First-principles data

orthorhombic NaLaTi$_2$O$_6$ in Amm2; PBE; E$_{form}$ -3.0 eV per atom